Computed values

When K2SrSnS4 in I-42m is calculated with DD-PBE0, the theoretical energy band gap is 4.08 eV.